First-principles data

the ionization of [Co(C2H5O7P2)(H2O)3] in water to its conjugate base [Co(C2H4O7P2)(H2O)3]⁻ and H⁺ (ligand, in any protonation state: 1-hydroxyethane-1,1-diphosphonate) was studied in LC-ωPBE-D3(BJ)/SMD//B3LYP-D4 with no outer waters and a literature proton hydration energy (remark: the same calculation in ωB97M-V/SMD missed its lab check; the method's mean absolute error on like measurements is 4.1 log units; a ligand is largely a radical, so the oxidation state is only formal), where its pKa at 25 °C equals 2.4.